Calculated properties

As measured, In2S3 (β, I41/amd) has a smallest direct gap of 2.0 eV (300 K, optical). With HSE06@PBE, we obtain for indium sulfide [R-3c] a calculated lowest direct band-gap energy E_dir of 1.867 eV.